Calculated properties

formula; symmetry; case; method; result
PbAuNi2; Fm-3m, #225; -; HSE06; theoretical energy band gap 0.00 eV
Cd2Si2PSbAs2; C2, #5; -1% uniaxial strain along [010]; LDA; "strain-induced change in total energy 0.484 meV/atom; uniaxial stress (tension positive) -0.641 GPa"